DFT results

We ran r2SCAN+rVV10 on MgCp2 adsorbed on bare Cu(111) (not dissociated, surface concentration 1.14E14 cm-2) (remark: this method missed its lab check; partly dissociated, with a bond stretched by over 18%; at best metastable, as a reacted form is lower in r2SCAN+rVV10) and found that its E_ad (negative values indicate attraction to the surface) is -0.98 eV.

When BuOH adsorbed on TiN(111), with a full layer of NH in the places of the next N (not dissociated, surface concentration 1.08E14 cm-2) is calculated with vdW-DF2 (remark: not checked against measurements; an idealized termination), the E_ad (negative values indicate attraction to the surface) is -0.50 eV.

When Si(CH3)3(OC(CH3)(CHC(CH3)(O))) adsorbed on Mo(110) is calculated with r2SCAN+rVV10//rev-vdW-DF2 (remark: the same calculation in rev-vdW-DF2 missed its lab check), the adsorption energy, with more negative values meaning stronger binding is -3.76 eV and the formation energy ΔE_f with respect to gaseous CH4, H2O, SiH4 and H2 is 2.68 eV.

When O/GaN(0001) (top Ga atoms 3/4 OH, 1/4 H2O) (surface coverage 0.95 /nm²) is calculated with rev-vdW-DF2//r2SCAN+rVV10 (remark: not checked against measurements; the slab has an unscreened polarization field; the surface is metastable, as it has a lower form; a bond of the surface opens), the E_ad (negative values indicate attraction to the surface) is -2.17 eV and the adsorption energy relative to ½ O2 is 0.91 eV.

When HNMe2 adsorbed on α-cristobalite SiO2(101) with 4.9 Si-CH3 per nm² (coverage 0.61 per nm², intact) is calculated with rev-vdW-DF2//r2SCAN+rVV10 (remark: not checked against measurements), the E_ad (negative values indicate attraction to the surface) is -0.34 eV.

When H2 adsorbed on the hydroxylated (0001) surface of wurtzite ZnO with 5.6 bridging OH per nm² (not dissociated, surface concentration 0.92E14 cm-2) is calculated with r2SCAN+rVV10 (remark: not checked against measurements; the slab has an unscreened polarization field), the E_ad (negative values indicate attraction to the surface) is -0.10 eV.

We ran rev-vdW-DF2//r2SCAN+rVV10 on NH3 on bare h-La2O3(0001) (not dissociated, surface concentration 0.83E14 cm-2) and found that its E_ad (negative values indicate attraction to the surface) is -0.62 eV.

When AsH3 on the bare surface of amorphous InGaZnO4 (not dissociated, surface concentration 0.86E14 cm-2) is calculated with ωB97M-V//r2SCAN+rVV10 (remark: not checked against measurements; one small patch, and a learned potential made the glass), the E_ad (negative values indicate attraction to the surface) is -0.97 eV.

We ran RPBE-D3//r2SCAN+rVV10 on Pt(MeCp)Me3 adsorbed on bare monoclinic HfO2(-111) (not dissociated, surface concentration 0.76E14 cm-2) (remark: not checked against measurements) and found that its E_ad (negative values indicate attraction to the surface) is -0.96 eV.

We ran HSE06-D3//r2SCAN+rVV10 on adsorbed SF6 on Si(111):CH3 with every surface Si site bearing one CH3 (not dissociated, surface concentration 0.87E14 cm-2) (remark: not checked against measurements) and found that its E_ad (negative values indicate attraction to the surface) is -0.16 eV.

We ran ωB97M-V//r2SCAN+rVV10 on AsH3 adsorbed at the fluorinated (0001) face of α-Al2O3, 15.3 bridging F per square nanometre (not dissociated, surface concentration 0.73E14 cm-2) (remark: not checked against measurements) and found that its E_ad (negative values indicate attraction to the surface) is -0.17 eV.

We ran RPBE-D3//r2SCAN+rVV10 on AlMe2Cl adsorbed on amorphous Si3N4 with 4.3 NH2 and 4.3 NH per nm² (not dissociated, surface concentration 0.86E14 cm-2) (remark: not checked against measurements; one small patch, and a learned potential made the glass; counts from the monomer, though the vapour can be largely dimers; the surface is metastable, as it has a lower form) and found that its E_ad (negative values indicate attraction to the surface) is -1.81 eV.

When H2 adsorbed on the Si-terminated C54-TiSi2(111) surface precovered with 8.8 Si atoms/nm² (slab cell with a surface area of 1.36 nm²) is calculated with rev-vdW-DF2 (remark: this method missed its lab check on clean surfaces), the adsorption energy, with more negative values meaning stronger binding is -0.06 eV and the change in adsorbate binding energy from the clean surface (positive = weakened, negative = strengthened) is -0.01 eV.

We ran rev-vdW-DF2 on TMSCl adsorbed on the clean Ir(111) surface (not dissociated, surface concentration 0.98E14 cm-2) (remark: the same calculation in r2SCAN+rVV10 missed its lab check; at best metastable, as a reacted form is lower in r2SCAN+rVV10) and found that its E_ad (negative values indicate attraction to the surface) is -0.59 eV.

We ran HSE06-D3//r2SCAN+rVV10 on Zr(NMe2)4 adsorbed on a free monolayer of MoS2 (not dissociated, surface concentration 0.72E14 cm-2) (remark: not checked against measurements) and found that its E_ad (negative values indicate attraction to the surface) is -1.18 eV.

We ran RPBE//rev-vdW-DF2 on Al(Me-amd)(CH3)2 adsorbed on Ru(10-11) (Me-amd: N,N'-dimethylacetamidinate) (remark: the same calculation in rev-vdW-DF2 missed its lab check; some starts fell apart, so it may be short-lived) and found that its adsorption energy, with more negative values meaning stronger binding is -0.42 eV and its formation energy relative to Al(s), CH4(g), NH3(g) and H2(g) is 5.22 eV.

We ran HSE06-D3//r2SCAN+rVV10 on iPrOH adsorbed on bare Cu2O(111) (coverage 0.81 per nm², intact) and found that its E_ad (negative values indicate attraction to the surface) is -1.51 eV.

We ran rev-vdW-DF2 on C2H4 adsorbed on Al-terminated γ-TiAl(110) (remark: this method missed its lab check) and found that its adsorption energy, with more negative values meaning stronger binding is -0.31 eV and its formation energy relative to CH4(g) and H2(g) is 2.05 eV.

We ran r2SCAN+rVV10 on NH3 on pristine freestanding graphene (not dissociated, surface concentration 0.77E14 cm-2) and found that its E_ad (negative values indicate attraction to the surface) is -0.14 eV.

We ran ωB97M-V//r2SCAN+rVV10 on PH3 on the 2×1 reconstructed Ge(100) surface terminated by one H per dimer atom (not dissociated, surface concentration 0.78E14 cm-2) (remark: not checked against measurements) and found that its E_ad (negative values indicate attraction to the surface) is -0.31 eV.

When Al(CH3CH(CH2)CH3)Cl2 adsorbate on RuAl(100) with Al termination is calculated with r2SCAN+rVV10//rev-vdW-DF2 (remark: the same calculation in rev-vdW-DF2 missed its lab check), the adsorption energy, with more negative values meaning stronger binding is -2.45 eV and the formation energy relative to Al(s), CH4(g), HCl(g) and H2(g) is -1.81 eV.

When MoOI2 adsorbed on Si-terminated hexagonal MoSi2(10-11) is calculated with r2SCAN+rVV10//rev-vdW-DF2 (remark: the same calculation in rev-vdW-DF2 missed its lab check), the adsorption energy, with more negative values meaning stronger binding is -4.70 eV and the formation energy relative to Mo(s), HI(g), H2O(g) and H2(g) is -3.90 eV.

When AlMe2Cl adsorbed on 4H-SiC(0001), with one OH on each top Si atom (not dissociated, surface concentration 1.02E14 cm-2) is calculated with RPBE-D3//r2SCAN+rVV10 (remark: not checked against measurements; an idealized termination; counts from the monomer, though the vapour can be largely dimers), the E_ad (negative values indicate attraction to the surface) is -0.76 eV.

When MoCl5 adsorbed on bare Rh(111) (coverage 1.01 per nm², intact) is calculated with vdW-DF2 (remark: the same calculation in r2SCAN+rVV10 missed its lab check; the clean slab may have lower forms), the E_ad (negative values indicate attraction to the surface) is -2.94 eV.

We ran r2SCAN+rVV10 on atomic Cl adsorbed on bare Pd(111) (coverage 0.95 per nm²) (remark: this method missed its lab check) and found that its E_ad (negative values indicate attraction to the surface) is -3.45 eV and its adsorption energy relative to ½ Cl2 is -2.14 eV.

We ran r2SCAN+rVV10 on ZrCp(NMe2)3 adsorbed on hydroxylated anatase TiO2(001), with 4.7 terminal OH per nm² (not dissociated, surface concentration 0.78E14 cm-2) (remark: not checked against measurements; the real surface's reconstruction is left out; at best metastable, as a reacted form is lower in r2SCAN+rVV10) and found that its E_ad (negative values indicate attraction to the surface) is -1.16 eV.

When atomic O adsorbed on amorphous Si2N2O with 1.7 NH2, 3.4 OH and 3.4 NH per nm² (surface coverage 0.85 /nm²) is calculated with r2SCAN+rVV10 (remark: not checked against measurements; one small patch, and a learned potential made the glass; the surface is metastable, as it has a lower form; a bond of the surface opens), the E_ad (negative values indicate attraction to the surface) is -3.46 eV and the adsorption energy relative to ½ O2 is -0.63 eV.

We ran r2SCAN+rVV10 on NH3 adsorbed on Co(0001) bearing a monolayer H overlayer in fcc hollows (not dissociated, surface concentration 1.19E14 cm-2) (remark: not checked against measurements) and found that its E_ad (negative values indicate attraction to the surface) is -0.22 eV.

When surface-bound MoF6 on silicon-terminated Mo5Si3(110) is calculated with r2SCAN+rVV10//rev-vdW-DF2 (remark: the same calculation in rev-vdW-DF2 missed its lab check), the adsorption energy, with more negative values meaning stronger binding is -2.25 eV and the formation energy E_f with respect to solid molybdenum and gaseous HF and H2 is -3.79 eV.

When AlMe2Cl adsorbed on W(110), with half a layer of O in threefold hollows (2×1) (not dissociated, surface concentration 0.88E14 cm-2) is calculated with rev-vdW-DF2 (remark: not checked against measurements; counts from the monomer, though the vapour can be largely dimers; at best metastable, as a reacted form is lower in r2SCAN+rVV10), the E_ad (negative values indicate attraction to the surface) is -1.66 eV.

When RuCp2 adsorbed on bare InP(110) (not dissociated, surface concentration 0.68E14 cm-2) is calculated with RPBE-D3//r2SCAN+rVV10 (remark: the same calculation in r2SCAN+rVV10 missed its lab check), the E_ad (negative values indicate attraction to the surface) is -0.60 eV.

We ran RPBE//rev-vdW-DF2 on H2 adsorbed on Al-terminated θ-CuAl2(001) precovered with 2.7 (Cp) per nm² (1.83 nm² cell) (remark: the same calculation in rev-vdW-DF2 missed its lab check on clean surfaces) and found that its adsorption energy, with more negative values meaning stronger binding is 0.05 eV.